Computed values

Ga₂SnO₄ (space group Ama2)
functional: r2SCAN meta-GGA
mean polar LO phonon energy: 42 meV

SrCaZnAs2 (space group Cmc21)
functional: r²SCAN+rVV10 and r²SCAN
mean polar LO phonon energy: 26 meV

magnesium tetraboride (MgB₄) (space group Pnma)
functional: r2SCAN meta-GGA
mean polar LO phonon energy: 34 meV

Cu₂InGaO₄ (space group P3̄m1)
functional: r2SCAN meta-GGA
mean polar LO phonon energy: 61 meV